{"formula": "InGaZnO4", "sg": "P2/m", "case": "Nb on Ga's site, with its cations ordered, in its lowest form at each charge", "xc": "HSE", "remark": "not checked against measurements", "lowest principal value of the elastic dipole (positive if it expands the crystal) (charge +2, Fermi level at the valence band top) [eV]": 5.6, "middle principal value of the elastic dipole (positive if it expands the crystal) (charge +2, Fermi level at the valence band top) [eV]": 8.5, "highest principal value of the elastic dipole (positive if it expands the crystal) (charge +2, Fermi level at the valence band top) [eV]": 18.9}
{"formula": "V_N + F near the Si3N4/Si(001) interface", "case": "d_int = 0.1 Å (in Si, from interface #1)", "xc": "HSE", "remark": "one site in one model; not checked against measurements", "binding energy (positive if bound) relative to interstitial F 4.5 Å into the amorphous Si3N4 (Fermi level at the VBM of Si) [eV]": 2.99, "binding energy (positive if bound) relative to interstitial F 4.5 Å into the amorphous Si3N4 (Fermi level at mid-gap of Si) [eV]": 2.65, "binding energy (positive if bound) relative to interstitial F 4.5 Å into the amorphous Si3N4 (Fermi level at the CBM of Si) [eV]": 1.76}
{"formula": "aqueous oxidation of the Si-Sb bond of SiH2(OH)-SbH2 (a cluster model of antimony-doped silicon) by HO2⁻", "case": "reactants plus 3 explicit H2O, etchant conc. 1 M, multistep oxidative route", "xc": "ωB97M-V/SMD//B3LYP-D4", "remark": "this method missed its lab check", "electronic energy of the reactant complex relative to the separated reactants [kJ/mol]": -65.6, "electronic energy of the first transition state relative to the separated reactants (Si-O forms) [kJ/mol]": -38.7, "electronic energy of the intermediate relative to the separated reactants (adduct) [kJ/mol]": -73.9, "electronic energy of the second transition state relative to the separated reactants (Sb-O forms, Si-Sb breaks and O-O breaks) [kJ/mol]": -45.3, "electronic energy of the product complex relative to the separated reactants [kJ/mol]": -485.2}
{"formula": "SbH3 adsorbed on hydroxylated α-Al2O3(0001), with 15.3 bridging OH per nm²", "case": "coverage 0.73 per nm², intact", "xc": "HSE06-D3//r2SCAN+rVV10", "remark": "not checked against measurements", "adsorption energy (negative if bound) [eV]": -0.54}